DFT results

Calculations on ScPt₃B (scandium platinum boride) [P4/nmm] with DFT (r2SCAN) yield a volume of 15.0 Å³/atom. With r2SCAN+rVV10, we obtain for Tm₃As₂S₃ [I4/mmm] a volume of 20.5 Å³/atom.